Computed values

Within DFT (PBE), Rb3InN2 (space group R-3m) is found to have a magnetization M of 0.00 μB/atom.
NaAgWO4 (space group P21) was studied in DFT (r2SCAN), where its magnetization M equals 0.00 μB/atom.
ordered K1.5NaLi0.5Sb (space group P63/mmc) was studied in r2SCAN+rVV10, where its magnetization M equals 0.00 μB/atom.
Ge2(SH)2S3 (space group Fdd2) was studied in r2SCAN+rVV10, where its magnetization M equals 0.00 μB/atom.
Within DFT (r2SCAN), rocksalt SrO is found to have a magnetization M of 0.00 μB/atom.
Within DFT (r2SCAN), GaOF (space group Pmn21) is found to have a magnetization M of 0.00 μB/atom.
LiBiS2 (space group R-3m) was studied in r2SCAN+rVV10, where its magnetization M equals 0.00 μB/atom.
BaGa2As2 (space group P21/c) was studied in DFT (r2SCAN), where its magnetization M equals 0.00 μB/atom.
Within DFT (r2SCAN), Sn3O4 (space group Aea2) is found to have a magnetization M of 0.00 μB/atom.
Within DFT (r2SCAN), Li2TcSi3 (space group P63/mmc) is found to have a magnetization M of 0.00 μB/atom.
Within DFT (r2SCAN), K3InF6 (space group R-3) is found to have a magnetization M of 0.00 μB/atom.
Within DFT (r2SCAN), LaZrF7 (space group P21) is found to have a magnetization M of 0.00 μB/atom.
Ti2CO2 (space group P-3m1) was studied in r2SCAN+rVV10, where its magnetization M equals 0.00 μB/atom.
Within r2SCAN+rVV10, KI3Br3 (space group P1) is found to have a magnetization M of 0.00 μB/atom.
Within r2SCAN+rVV10, Tl2P2S6 (space group Immm) is found to have a magnetization M of 0.00 μB/atom.
Within r2SCAN+rVV10, BaAlGeH (space group P3m1) is found to have a magnetization M of 0.00 μB/atom.
Li4CaN2 (space group I41/amd) was studied in DFT (r2SCAN), where its magnetization M equals 0.00 μB/atom.
Within DFT (LDA), Zr4PSBr4 (space group Pm) is found to have a magnetization M of 0.00 μB/atom.
VSbO4 (space group I41/amd) was studied in r2SCAN+rVV10, where its magnetization M equals 0.00 μB/atom.
Within DFT (r2SCAN), V2Ni3P3 (space group Amm2) is found to have a magnetization M of 0.00 μB/atom.
Li3LaS2I2 (space group R-3m) was studied in r2SCAN+rVV10, where its magnetization M equals 0.00 μB/atom.
Within DFT (r2SCAN), Ba4Pd3Si5 (space group R3) is found to have a magnetization M of 0.00 μB/atom.
TaMoN2 (space group P-6m2) was studied in DFT (r2SCAN), where its magnetization M equals 0.00 μB/atom.
NaPtB (space group P213) was studied in DFT (r2SCAN), where its magnetization M equals 0.00 μB/atom.
Within DFT (r2SCAN), ordered YIn0.5Al0.5 (space group Fm-3m) is found to have a magnetization M of 0.00 μB/atom.
Y3Ni2 (space group C2/m) was studied in DFT (r2SCAN), where its magnetization M equals 0.07 μB/atom.
BaSmNi2O6 (space group P4/mmm) was studied in DFT (r2SCAN) (remark: 4f moments left out), where its magnetization M equals 0.10 μB/atom.
Ba3Ag2Ge2Te (space group R-3m) was studied in DFT (r2SCAN), where its magnetization M equals 0.09 μB/atom.
Within DFT (r2SCAN), Ta3NiH4 (space group P4/mmm) is found to have a magnetization M of 0.00 μB/atom.
Within DFT (r2SCAN), AgInGeSe4 (space group I-4) is found to have a magnetization M of 0.00 μB/atom.
NaAlO2 (space group P4/nmm) was studied in DFT (r2SCAN), where its magnetization M equals 0.00 μB/atom.
Pt5AgP (space group P4/mmm) was studied in r2SCAN+rVV10, where its magnetization M equals 0.00 μB/atom.